Relaxed structures from a DFT study of a free-standing (010) film of 6 cation layers cut from non-polar orthorhombic (Pbcn) ZrO2; indexed on a 5.0 × 5.6 × 5.2 Å cell, with 1 H2O taken up on each face per 26 Å² cell

They can include metastable forms, forms that only their symmetry keeps from distorting, and reference structures, such as a clean host or a free molecule. Many lattices were held, and may come from another functional. Learned potentials proposed many of the starting structures, and made any amorphous part.

A film (4 H, 26 O and 12 Zr atoms), relaxed in r2SCAN+rVV10:
42
Lattice="5.0287 0 0 0 5.183 0 0 0 34" pbc="T T F"
H 4.497 3.47 6.984
O 5.018 4.079 7.513
H 1.133 0.395 8.063
O 1.263 0.359 9.022
O 3.842 2.235 9.082
Zr 4.969 3.809 9.512
Zr 2.595 1.343 10.262
O 1.403 3 10.671
O 3.675 4.81 10.703
O 1.381 0.39 11.885
O 3.663 2.244 11.92
Zr 2.504 3.915 12.383
Zr 0.012 1.297 13.085
O 1.148 2.972 13.58
O 3.886 4.816 13.589
O 1.145 0.371 14.722
O 3.911 2.221 14.742
Zr 0.004 3.891 15.248
Zr 2.522 1.297 15.913
O 1.384 2.961 16.429
O 3.66 4.818 16.441
O 1.375 0.368 17.56
O 3.651 2.224 17.571
Zr 2.512 3.888 18.087
Zr 0.001 1.294 18.753
O 1.123 2.965 19.258
O 3.889 4.815 19.278
O 1.147 0.37 20.412
O 3.886 2.214 20.42
Zr 5.021 3.889 20.916
Zr 2.53 1.272 21.618
O 1.371 2.943 22.081
O 3.653 4.796 22.115
O 1.359 0.378 23.298
O 3.631 2.188 23.329
Zr 2.44 3.845 23.738
Zr 0.066 1.379 24.488
O 1.193 2.952 24.919
O 3.772 4.829 24.977
H 3.903 4.791 25.936
O 0.019 1.107 26.486
H 0.54 1.715 27.016

A film (4 H, 26 O and 12 Zr atoms), relaxed in r2SCAN+rVV10:
42
Lattice="5.0287 0 0 0 5.183 0 0 0 33.9" pbc="T T F"
H 4.238 3.701 6.992
O 4.785 4.293 7.513
H 1.138 0.445 8.005
O 1.342 0.347 8.947
O 3.901 2.266 9.067
Zr 4.956 3.893 9.482
Zr 2.602 1.394 10.214
O 1.419 3.049 10.603
O 3.688 4.867 10.701
O 1.367 0.43 11.821
O 3.647 2.287 11.891
Zr 2.487 3.956 12.344
Zr 5.025 1.318 13.036
O 1.129 2.996 13.523
O 3.868 4.847 13.563
O 1.148 0.386 14.659
O 3.912 2.241 14.706
Zr 0.006 3.911 15.203
Zr 2.525 1.303 15.863
O 1.389 2.97 16.371
O 3.666 4.831 16.409
O 1.365 0.367 17.496
O 3.642 2.228 17.532
Zr 2.505 3.894 18.041
Zr 5.023 1.285 18.7
O 1.118 2.954 19.197
O 3.881 4.81 19.246
O 1.163 0.348 20.34
O 3.902 2.198 20.382
Zr 0.006 3.877 20.868
Zr 2.545 1.236 21.559
O 1.384 2.906 22.012
O 3.665 4.764 22.085
O 1.341 0.325 23.199
O 3.609 2.144 23.302
Zr 2.426 3.798 23.69
Zr 0.074 1.297 24.42
O 1.125 2.926 24.834
O 3.683 4.849 24.96
H 3.89 4.748 25.9
O 0.256 0.89 26.387
H 0.804 1.482 26.908

A film (4 H, 26 O and 12 Zr atoms), relaxed in r2SCAN+rVV10:
42
Lattice="5.0287 0 0 0 5.183 0 0 0 30.8" pbc="T T F"
H 2.157 3.218 6.999
H 0.276 0.875 7.446
O 1.512 2.735 7.518
O 0.9 0.16 7.697
O 3.996 2.141 8.017
Zr 0.031 3.695 8.73
Zr 2.415 1.301 8.905
O 3.363 4.666 9.315
O 1.047 2.512 10.063
O 1.071 5.117 10.323
O 3.459 2.088 10.669
Zr 2.406 3.862 11.278
Zr 0.073 1.271 11.607
O 4.06 4.639 12.127
O 1.427 2.588 12.648
O 1.398 5.176 12.914
O 4.073 2.043 13.354
Zr 0.053 3.879 13.918
Zr 2.407 1.292 14.246
O 3.414 4.635 14.793
O 1.045 2.585 15.271
O 1.041 5.176 15.526
O 3.415 2.045 16.009
Zr 2.392 3.881 16.555
Zr 0.06 1.29 16.88
O 4.063 4.634 17.449
O 1.391 2.585 17.885
O 1.417 5.178 18.148
O 4.063 2.026 18.68
Zr 0.042 3.874 19.185
Zr 2.427 1.225 19.529
O 3.415 4.624 20.127
O 1.069 2.517 20.469
O 1.001 5.099 20.739
O 3.352 2.029 21.487
Zr 2.268 3.817 21.914
Zr 0.106 1.257 22.063
O 4.004 4.695 22.861
O 0.931 2.756 23.027
H 4.686 4.069 23.188
O 1.519 0.147 23.253
H 2.145 0.622 23.801

A film (4 H, 26 O and 12 Zr atoms), relaxed in r2SCAN+rVV10:
42
Lattice="5.0287 0 0 0 5.183 0 0 0 31" pbc="T T F"
H 3.001 0.399 6.997
O 3.68 0.885 7.469
H 4.824 2.757 7.579
O 1.192 1.428 7.806
O 4.214 3.405 7.986
Zr 0.161 0.021 8.7
Zr 2.677 2.183 8.943
O 1.648 3.929 9.28
O 3.825 0.697 10.076
O 1.29 1.095 10.381
O 3.577 3.118 10.76
Zr 2.356 4.679 11.27
Zr 4.826 1.811 11.714
O 1.011 3.441 12.113
O 3.744 0.226 12.69
O 1.254 0.667 13.009
O 3.995 2.665 13.487
Zr 0.198 4.273 13.955
Zr 2.708 1.361 14.374
O 1.49 2.975 14.822
O 3.781 4.965 15.345
O 1.241 0.213 15.657
O 3.533 2.202 16.18
Zr 2.314 3.816 16.628
Zr 4.824 0.905 17.046
O 1.029 2.511 17.516
O 3.769 4.511 17.993
O 1.279 4.952 18.312
O 4.012 1.737 18.889
Zr 0.198 3.366 19.289
Zr 2.668 0.498 19.731
O 1.447 2.059 20.242
O 3.736 4.083 20.621
O 1.201 4.48 20.926
O 3.379 1.249 21.722
Zr 2.35 2.995 22.058
Zr 4.867 5.158 22.301
O 0.813 1.773 23.017
O 3.836 3.75 23.196
H 0.202 2.422 23.422
O 1.348 4.295 23.532
H 2.028 4.781 24.003

A film (4 H, 26 O and 12 Zr atoms), relaxed in r2SCAN+rVV10:
42
Lattice="5.0287 0 0 0 5.183 0 0 0 31.2" pbc="T T F"
H 2.112 2.926 7.02
H 0.933 1.833 7.067
O 1.151 2.793 7.161
O 1.137 0.264 7.944
O 3.679 2.608 8.126
Zr 0.064 3.991 8.824
Zr 2.438 1.384 9.12
O 3.542 4.945 9.679
O 1.093 2.73 10.072
O 1.147 0.125 10.554
O 3.495 2.282 10.874
Zr 2.455 4.018 11.489
Zr 0.072 1.43 11.775
O 4.064 4.85 12.371
O 1.413 2.74 12.778
O 1.413 0.145 13.14
O 4.069 2.247 13.532
Zr 0.076 4.036 14.127
Zr 2.439 1.443 14.433
O 3.468 4.833 15.018
O 1.093 2.737 15.439
O 1.092 0.146 15.765
O 3.468 2.242 16.185
Zr 2.439 4.035 16.77
Zr 0.076 1.446 17.077
O 4.069 4.839 17.671
O 1.413 2.738 18.064
O 1.413 0.15 18.426
O 4.064 2.26 18.833
Zr 0.071 4.024 19.428
Zr 2.454 1.43 19.716
O 3.495 4.876 20.329
O 1.146 2.72 20.651
O 1.093 0.142 21.132
O 3.542 2.356 21.525
Zr 2.438 3.979 22.084
Zr 0.065 1.404 22.38
O 3.682 0.02 23.077
O 1.139 2.86 23.26
O 1.157 0.208 24.041
H 0.936 4.431 24.139
H 2.118 0.339 24.18

A film (4 H, 26 O and 12 Zr atoms), relaxed in r2SCAN+rVV10:
42
Lattice="5.0287 0 0 0 5.183 0 0 0 31.2" pbc="T T F"
H 4.821 2.028 7.012
O 4.365 1.435 7.61
H 3.09 4.55 7.621
O 1.821 0.789 7.78
O 3.762 3.873 7.86
Zr 0.315 5.083 8.71
Zr 2.833 2.11 8.898
O 1.46 3.57 9.372
O 3.855 0.569 10.038
O 1.334 0.911 10.36
O 3.692 3.029 10.679
Zr 2.41 4.527 11.256
Zr 4.879 1.672 11.67
O 1.112 3.256 12.138
O 3.799 0.09 12.654
O 1.301 0.507 12.986
O 4.015 2.541 13.42
Zr 0.251 4.116 13.933
Zr 2.759 1.222 14.338
O 1.518 2.812 14.82
O 3.833 4.835 15.31
O 1.302 0.061 15.645
O 3.608 2.085 16.118
Zr 2.363 3.668 16.609
Zr 4.876 0.782 17.008
O 1.089 2.37 17.497
O 3.813 4.397 17.964
O 1.316 4.802 18.332
O 4.038 1.64 18.804
Zr 0.247 3.225 19.293
Zr 2.763 0.344 19.679
O 1.525 1.933 20.187
O 3.842 4 20.591
O 1.302 4.368 21.058
O 3.634 1.264 21.508
Zr 2.385 2.767 21.997
Zr 4.929 5.173 22.337
O 1.057 1.594 22.951
O 3.554 3.964 23.219
O 1.119 4.157 23.993
H 2.121 4.234 24.02
H 0.856 3.238 24.188

A film (4 H, 26 O and 12 Zr atoms), relaxed in r2SCAN+rVV10:
42
Lattice="5.0287 0 0 0 5.183 0 0 0 31.2" pbc="T T F"
H 4.627 1.912 6.997
H 2.304 0.589 7.116
O 4.098 1.246 7.443
O 1.62 0.977 7.68
O 3.919 3.701 8.002
Zr 0.101 5.055 8.705
Zr 2.84 2.29 8.941
O 1.474 3.732 9.403
O 3.77 0.682 10.032
O 1.242 1.027 10.343
O 3.643 3.144 10.721
Zr 2.32 4.67 11.257
Zr 4.843 1.779 11.685
O 1.059 3.37 12.152
O 3.747 0.206 12.656
O 1.252 0.622 12.986
O 3.975 2.649 13.447
Zr 0.194 4.23 13.943
Zr 2.709 1.339 14.348
O 1.466 2.929 14.83
O 3.778 4.951 15.32
O 1.245 0.18 15.652
O 3.547 2.2 16.134
Zr 2.306 3.787 16.62
Zr 4.82 0.9 17.02
O 1.028 2.493 17.508
O 3.752 4.518 17.974
O 1.254 4.925 18.342
O 3.976 1.761 18.815
Zr 0.18 3.348 19.304
Zr 2.696 0.471 19.69
O 1.459 2.058 20.197
O 3.775 4.126 20.602
O 1.234 4.493 21.068
O 3.566 1.39 21.519
Zr 2.319 2.894 22.01
Zr 4.86 0.115 22.347
O 0.989 1.72 22.959
O 3.487 4.089 23.232
O 1.052 4.285 24.005
H 2.054 4.361 24.032
H 0.788 3.367 24.203

A film (4 H, 26 O and 12 Zr atoms), relaxed in r2SCAN+rVV10:
42
Lattice="5.0287 0 0 0 5.183 0 0 0 31.4" pbc="T T F"
H 4.19 1.077 6.979
H 2.956 0.054 7.114
O 3.947 0.147 7.15
O 1.485 0.326 7.978
O 3.959 2.726 8.17
Zr 0.107 4.293 8.837
Zr 2.658 1.548 9.159
O 1.369 3.006 9.733
O 3.776 0 10.062
O 1.252 0.299 10.628
O 3.606 2.463 10.908
Zr 2.313 3.957 11.527
Zr 4.832 1.152 11.844
O 1.14 2.623 12.539
O 3.727 4.833 12.726
O 1.189 5.104 13.283
O 3.886 2.097 13.562
Zr 0.145 3.565 14.24
Zr 2.613 0.829 14.498
O 3.636 4.425 15.254
O 1.247 2.24 15.382
O 1.247 4.832 16.019
O 3.636 1.834 16.147
Zr 2.614 3.421 16.903
Zr 0.146 0.976 17.161
O 3.887 4.69 17.839
O 1.19 2.514 18.119
O 3.727 2.244 18.676
O 1.141 0.034 18.863
Zr 4.833 3.747 19.558
Zr 2.313 1.368 19.875
O 3.606 5.057 20.493
O 1.253 2.894 20.774
O 3.777 2.594 21.341
O 1.37 0.417 21.669
Zr 2.658 4.142 22.243
Zr 0.108 1.704 22.566
O 3.96 0.137 23.232
O 1.487 2.92 23.425
H 2.958 2.65 24.289
O 3.95 2.743 24.254
H 4.192 3.674 24.421

A film (4 H, 26 O and 12 Zr atoms), relaxed in r2SCAN+rVV10:
42
Lattice="5.0287 0 0 0 5.183 0 0 0 31.3" pbc="T T F"
H 1.964 2.291 7.017
O 1.324 1.804 7.538
H 4.524 0.563 7.551
O 3.824 1.207 7.785
O 0.786 4.434 8.131
Zr 4.895 2.788 8.779
Zr 2.173 0.408 8.997
O 3.339 3.938 9.364
O 1.133 1.967 10.136
O 3.669 1.582 10.429
O 1.357 4.716 10.816
Zr 2.608 3.143 11.334
Zr 0.101 0.855 11.763
O 3.925 4.409 12.179
O 1.199 2.431 12.744
O 3.689 1.998 13.069
O 0.948 5.175 13.536
Zr 4.747 3.576 14.016
Zr 2.228 1.295 14.427
O 3.454 4.869 14.882
O 1.154 2.867 15.401
O 3.689 2.447 15.729
O 1.397 0.44 16.218
Zr 2.628 4.029 16.691
Zr 0.115 1.736 17.098
O 3.915 0.134 17.571
O 1.184 3.304 18.052
O 3.68 2.891 18.417
O 0.95 0.881 18.898
Zr 4.752 4.47 19.378
Zr 2.235 2.171 19.768
O 3.467 0.575 20.265
O 1.157 3.7 20.681
O 3.699 3.327 21.146
O 1.371 1.255 21.6
Zr 2.616 4.932 22.084
Zr 0.077 2.529 22.428
O 3.95 0.919 23.031
O 1.452 3.737 23.311
H 2.885 3.465 24.111
O 3.888 3.538 24.088
H 4.153 4.456 24.283
